With PBEsol on HSE06 geometries, we obtain for a Si dangling bond (backed by three Si) (charge +1; 1.0 Å into the Si from the Si/SiO2 interface at the channel's lower face; nearest its centre are Si at 0.0 Å, Si at 2.3 Å and Si at 2.3 Å) in a stack of Al-doped HfO$_2$/SiO$_2$ gate stack on Si(001) (remark: atoms' shifts narrowly missed their lab check; one small model of the interface) a defect-induced initial-state Si 2p core-level shift for one atom 0.0 Å from the defect center of 1.23 eV, a defect-induced initial-state Si 2p binding-energy shift for one atom 2.3 Å from the defect center (lower-valued of 2 site types at that distance) of 0.40 eV, a defect-induced Si 2p core-level binding energy shift (initial-state approximation, single atom at 2.3 Å from the defect centre, higher-valued of 2 groups there) of 0.50 eV, a defect-induced initial-state Si 2p core-level shift for one atom 2.4 Å from the defect center of 0.39 eV, a defect-induced initial-state Si 2p core-level shift for one atom 3.0 Å from the defect center of 0.46 eV and a defect-induced initial-state Si 2p core-level shift for one atom 3.2 Å from the defect center of 0.32 eV.
Calculations on the reaction [C4H9O3P]H* + RuO4 → [C4H9O3P]ORuO2(OH)* at a full inhibitor layer of butylphosphonic acid (bound by BuPO3H2 + OH* → PC4H10O3* + H2O; 0.7 per nm²) on amorphous SiO$_2$ with a methylated surface, used as a model of SiOCH, having 2.8 Si-CH$_3$ and 1.4 OH per square nanometer (1.45 nm² supercell, gas pressure 10 Pa) with transition-state theory on r2SCAN+rVV10 (remark: not checked against measurements; one patch of a glass that a learned potential made; the slab may have a lower form; with estimated vibrations) yield a base-10 logarithm of the per-site net rate in s⁻¹ at 150 °C, assuming no competing reactions of -5.7, a base-10 logarithm of the per-site net rate in s⁻¹ at 250 °C, assuming no competing reactions of -4.4 and a base-10 logarithm of the per-site net rate in s⁻¹ at 350 °C, assuming no competing reactions of -3.6.